{"formula": "orthorhombic Ni3Fe4Si", "sg": "Immm, orthorhombic", "xc": "r²SCAN", "ρλ product along the least favorable axis [×10⁻¹⁶ Ω m²]": 15.4, "current spin polarisation P [%]": 76}
{"formula": "orthorhombic RuBi2YO8", "sg": "Cmmm, orthorhombic", "xc": "r²SCAN", "C44 [GPa]": 65.0, "C55 [GPa]": 58.2, "C66 [GPa]": 24.6}
{"formula": "MnGa2O4", "sg": "C2/m", "xc": "r2SCAN+U shifted to the HSE06 gap", "n (λ = 589 nm, E at 57° to a)": 1.94, "refractive index at 589 nm at 32° to the c axis": 1.95, "nb(589 nm)": 1.97}
{"formula": "Cu2CoGeSe4", "sg": "Pmn21", "xc": "r²SCAN", "me*[001] [mₑ]": 1.8, "conduction-band effective mass along a [mₑ]": 2.7, "me*[010] [mₑ]": 3.7}
{"formula": "TlMn(SO4)2", "sg": "P-1", "xc": "r2SCAN+U", "shortest S–O bond length [Å]": 1.46, "shortest Mn–O bond length [Å]": 1.93, "shortest Tl–O bond length [Å]": 2.95}
{"formula": "tetragonal NiScAs2", "sg": "P4/nmm, tetragonal", "xc": "r²SCAN", "plasma energy [eV]": 4.12, "root-mean-square Fermi velocity [×10⁵ m/s]": 3.59, "ρ0 × λ [×10⁻¹⁶ Ω m²]": 12.4, "smallest intraband plasma frequency [eV]": 3.10, "maximum plasma energy ħω_p [eV]": 4.55, "ρ × λ (best axis) [×10⁻¹⁶ Ω m²]": 10.3}
{"formula": "orthorhombic InLa3Te6", "sg": "Cmc2_1, orthorhombic", "xc": "r2SCAN+rVV10", "hole eff. mass (a direction) [mₑ]": 0.23, "c-axis hole mass mh,c [mₑ]": 1.1, "hole mass along the b-axis [mₑ]": 7.6}
{"formula": "triclinic Cu13Ge2", "sg": "P-1, triclinic", "xc": "r²SCAN", "ρλ product along the least favorable axis [×10⁻¹⁶ Ω m²]": 12.2}
{"formula": "Ruddlesden–Popper Cd2Cs3Cl7", "xc": "r2SCAN + spin-orbit coupling", "valence-band spin splitting Δv [meV]": 0.00, "valence-band linear Rashba/Dresselhaus spin-splitting coefficient [eV Å]": 0.00, "conduction band spin-splitting energy [meV]": 0.00, "SOC-induced spin-splitting parameter α (conduction band) [eV Å]": 0.00}
{"formula": "Sr2Ni2In3", "sg": "C2/m", "xc": "r²SCAN", "Re(ε) at 633 nm": -2.7, "absorptive part ε2 of the complex permittivity for 633 nm light": 16}
{"formula": "tetragonal CoFeSrP2", "sg": "I-4m2, tetragonal", "xc": "r²SCAN", "principal EFG component Vzz at the Sr site [×10²¹ V/m²]": -3.77, "EFG asymmetry (Sr)": 0.00, "unsigned quadrupole coupling constant (QCC) of Sr [MHz]": 27.8, "highest-frequency Sr NQR line [MHz]": 4.63, "principal EFG component Vzz at the Fe site [×10²¹ V/m²]": -1.31, "EFG asymmetry (Fe)": 0.00}
{"formula": "tetragonal InPt4Sc5", "sg": "P4/mmm, tetragonal", "xc": "r²SCAN", "density of states at the Fermi level with spin-orbit coupling [per eV per atom]": 0.53}